{"compound": "TmNiGe", "space_group": "Pnma", "method": "r²SCAN", "formation energy [eV/atom]": -0.87}
{"compound": "hexagonal zirconium monoxide", "space_group": "P-62m", "method": "r²SCAN", "density [g/cm³]": 6.92, "energy above competing phases [meV/atom]": -42, "cohesive energy [eV/atom]": 7.17, "states at Fermi level [per eV per atom]": 0.02}
{"compound": "SrCu3O4", "space_group": "Pm-3n", "system": "temperature: 300", "method": "HSE06", "share of the heat-carrying phonons' scattering that is by four-phonon collisions at 300 K by the Boltzmann equation in HSE06 [%]": 3.0, "free path beyond which half of the heat is carried at 300 K by the Boltzmann equation in HSE06 [nm]": 37.7}
{"compound": "Er3Ni6Sn5", "space_group": "Immm", "method": "anisotropic Eliashberg theory in r²SCAN", "superconducting temperature by anisotropic Eliashberg theory in r2SCAN [K]": 0.6}
{"compound": "SrMg2P2", "space_group": "P-3m1", "method": "r²SCAN", "volume [Å³/atom]": 23.2}
{"compound": "Ba4ZrO6", "space_group": "R-3c", "method": "HSE06", "calculated band gap [eV]": 4.58}
{"compound": "zeta-Ti4N3", "method": "r²SCAN", "root-mean-square Fermi velocity [10⁵ m/s]": 3.27, "plasma frequency along a [eV]": 3.29, "plasma frequency along b [eV]": 3.29, "plasma frequency along c [eV]": 3.96}
{"compound": "ZnIn2GeAs4", "space_group": "I-42m", "method": "HSE06", "calculated band gap [eV]": 0.66}